First-principles data

pyrochlore terbium stannate was studied in DFT (r2SCAN), where its highest polar LO phonon frequency equals 695 cm^-1.
Within PBEsol+U, Na2Cu2(P2O7)F2 (C2/c) is found to have a highest polar LO phonon frequency of 1210 cm^-1.
KMn2O(HPO4)(PO4) (P2_1/m, #11) was studied in r²SCAN+U and HSE06, where its highest polar LO phonon frequency equals 3594 cm^-1.
Within r²SCAN and r²SCAN+rVV10, AgPSe2 (P2_12_12_1, #19) is found to have a highest polar LO phonon frequency of 382 cm^-1.
Within DFT (r2SCAN), SrAl2O(BO3)2 (R32, #155) is found to have a highest polar LO phonon frequency of 1408 cm^-1.
PbS3 (P2_1/m, #11) was studied in r²SCAN and r²SCAN+rVV10, where its highest polar LO phonon frequency equals 665 cm^-1.
Within DFT (r2SCAN), Tl2CrO4 (C2/m) is found to have a highest polar LO phonon frequency of 942 cm^-1.
lithium guanidinate (CH4LiN3) (P2_1/c, #14) was studied in r²SCAN and r²SCAN+rVV10, where its highest polar LO phonon frequency equals 3472 cm^-1.